## hydroxylated α-cristobalite SiO₂(101) (single silanols, 4.9 OH/nm²), band of the bend of OH bonded to Si (mixed with the Si-O stretch of OH bonded to Si; motion of the slab's own bonds; 6 modes per cell) at the reacting site after the step O-SiMe3* + WF6 → O-WF5* + SiMe3F (earlier: SiMe3(NMe2) binds at O-H and loses NMe2 as HNMe2), cell area 1.6 nm²
DFT-PBEsol results
remark: not checked against measurements; the product may have lower forms; rough, from few k-points
in-plane IR intensity per cell (x + y): 850 km/mol